Computed values

When Ag<sub>2</sub>BeSnTe<sub>4</sub> [I-42m] is calculated with r²SCAN+rVV10, the mean onsite force constant of the silver atoms is 58 N/m, the mean onsite force constant of the beryllium atoms is 82 N/m, the mean onsite force constant of the tin atoms is 134 N/m and the mean onsite force constant of the tellurium atoms is 110 N/m.

We ran DFT (r2SCAN) on FeN [F-43m] and found that its mean onsite force constant of the iron atoms is 236 N/m and its mean onsite force constant of the nitrogen atoms is 222 N/m.

We ran DFT (r2SCAN) on InGeSbO6 [P42nm] and found that its mean onsite force constant of the indium atoms is 320 N/m, its mean onsite force constant of the germanium atoms is 363 N/m, its mean onsite force constant of the antimony atoms is 556 N/m and its mean onsite force constant of the oxygen atoms is 252 N/m.

We ran DFT (r2SCAN) on OsPS [P2<sub>1</sub>/c] and found that its mean onsite force constant of the osmium atoms is 408 N/m, its mean onsite force constant of the phosphorus atoms is 254 N/m and its mean onsite force constant of the sulfur atoms is 279 N/m.

When LiNb<sub>3</sub>O<sub>8</sub> [Cm] is calculated with DFT (r2SCAN), the mean onsite force constant of the lithium atoms is 50 N/m, the mean onsite force constant of the niobium atoms is 517 N/m and the mean onsite force constant of the oxygen atoms is 227 N/m.

We ran DFT (r2SCAN) on LaMoN<sub>3</sub> [R3c] and found that its mean onsite force constant of the lanthanum atoms is 136 N/m, its mean onsite force constant of the molybdenum atoms is 502 N/m and its mean onsite force constant of the nitrogen atoms is 222 N/m.

When TiSb3S8 [R-3m] is calculated with r²SCAN+rVV10, the mean onsite force constant of the titanium atoms is 135 N/m, the mean onsite force constant of the antimony atoms is 153 N/m and the mean onsite force constant of the sulfur atoms is 101 N/m.

When Hg<sub>3</sub>CdS<sub>4</sub> [I-42m] is calculated with r²SCAN+rVV10, the mean onsite force constant of the mercury atoms is 68 N/m, the mean onsite force constant of the cadmium atoms is 95 N/m and the mean onsite force constant of the sulfur atoms is 118 N/m.

We ran DFT (r2SCAN) on AuCrSnSe3 [Cmcm] and found that its mean onsite force constant of the gold atoms is 96 N/m, its mean onsite force constant of the chromium atoms is 127 N/m, its mean onsite force constant of the tin atoms is 78 N/m and its mean onsite force constant of the selenium atoms is 113 N/m.

We ran r²SCAN+U on NiPt(BO<sub>3</sub>)<sub>2</sub> [R-3] and found that its mean onsite force constant of the nickel atoms is 191 N/m, its mean onsite force constant of the platinum atoms is 715 N/m, its mean onsite force constant of the boron atoms is 614 N/m and its mean onsite force constant of the oxygen atoms is 379 N/m.

We ran DFT (r2SCAN) on Sc<sub>3</sub>GeS<sub>2</sub> [Immm] and found that its mean onsite force constant of the scandium atoms is 113 N/m, its mean onsite force constant of the germanium atoms is 172 N/m and its mean onsite force constant of the sulfur atoms is 123 N/m.

We ran DFT (r2SCAN) on NbNiGa [F-43m] and found that its mean onsite force constant of the niobium atoms is 225 N/m, its mean onsite force constant of the nickel atoms is 201 N/m and its mean onsite force constant of the gallium atoms is 158 N/m.

When MnMoF6 [P-1] is calculated with r²SCAN+U, the mean onsite force constant of the manganese atoms is 162 N/m, the mean onsite force constant of the molybdenum atoms is 588 N/m and the mean onsite force constant of the fluorine atoms is 129 N/m.

When LiLa(CO<sub>3</sub>)<sub>2</sub> [C2/c] is calculated with DFT (r2SCAN), the mean onsite force constant of the lithium atoms is 89 N/m, the mean onsite force constant of the lanthanum atoms is 183 N/m, the mean onsite force constant of the carbon atoms is 899 N/m and the mean onsite force constant of the oxygen atoms is 394 N/m.

When AgMnF4 [P21/c] is calculated with r²SCAN+U, the mean onsite force constant of the silver atoms is 57 N/m, the mean onsite force constant of the manganese atoms is 388 N/m and the mean onsite force constant of the fluorine atoms is 111 N/m.

When KNbO(P<sub>2</sub>O<sub>7</sub>) [P2<sub>1</sub>/c] is calculated with DFT (r2SCAN), the mean onsite force constant of the potassium atoms is 29 N/m, the mean onsite force constant of the niobium atoms is 608 N/m, the mean onsite force constant of the phosphorus atoms is 1025 N/m and the mean onsite force constant of the oxygen atoms is 359 N/m.